Computed values

Formula, Case, Functional, "Shortest Sc–S bond length, q = -1 [Å]", "Δr(Sc) from the lattice site, q = -1 [Å]", "Shortest Sc–S bond length, q = -2 [Å]", "Δr(Sc) from the lattice site, q = -2 [Å]", "Shortest Sc–S bond length, q = -3 [Å]", "Δr(Sc) from the lattice site, q = -3 [Å]"
3R-molybdenum disulfide, Sc_{Mo} center, DD-RSH-CAM, 2.49, 0.01, 2.48, 0.01, 2.48, 0.01